DFT results

- GaMnB in Imma, No. 74: r2SCAN crystal density 6.44 g/cm³, energy above the lowest-energy combination of other phases 50 meV/atom, cohesive energy 4.35 eV per atom, total DOS at the Fermi energy 0.34 per eV per atom
- InCuLa2 in Fm-3m, No. 225: PBEsol average volume per atom 26.9 Å^3/atom
- LaZnPO in P4/nmm: r2SCAN ΔE for loss of Zn as a solid 0.67 eV per Zn atom, first-step mass loss due to Zn release 26.0 %
- RuMg3O5 in C2/m, No. 12, ISPIN = 1: r2SCAN E_f -2.24 eV per atom
- Co3CuO4 in P-4m2, No. 115: r²SCAN+U calculated band gap 0.73 eV
- K6MnGa3O12H4F2 in P1, No. 1: r2SCAN net magnetic moment μ 0.00 μB/atom
- Au3Sc2P4 in P2_1/c, No. 14: r²SCAN+rVV10 E_f -0.73 eV per atom
- MoMn2F7(110) surface in C222_1, No. 20: r2SCAN specific surface energy 0.65 J m-2